First-principles data

Task: estimate the r²SCAN+U result for Na2MgMnO4 [P2/m, No. 10].
Answer: cathodic limit vs. Li 1.91 V and Li capacity of the first reduction step 57 mAh/g